Simulation summary

r2SCAN+rVV10 shifted to the HSE06 gap run on monoclinic C26H39Cl2DyN2O4 (C2) (remark: 4f levels left out) finished: photon energy at which the direct absorption coefficient reaches 1 μm⁻¹ = 4.44 eV, calculated E_onset − Eg = 0.42 eV, photon energy at which the direct absorption coefficient reaches 10 μm⁻¹ = 4.50 eV, α at 589 nm (direct transitions only) = 0.00 per μm, limiting efficiency of a 0.5-micrometre-thick solar cell based on the direct absorption spectrum = 0.0 %
r2SCAN+rVV10 run on orthorhombic C5H7N3 (P212121) finished: carbon 2p occupation number per atom = 2.7, normalized first moment of the occupied C 2p projected density of states about the VBM = -5.61 eV, hydrogen 1s occupation number per atom = 0.6, normalized first moment of the occupied H 1s projected density of states about the VBM = -7.15 eV, nitrogen 2p occupation number per atom = 4.0, normalized first moment of the occupied N 2p projected density of states about the VBM = -5.29 eV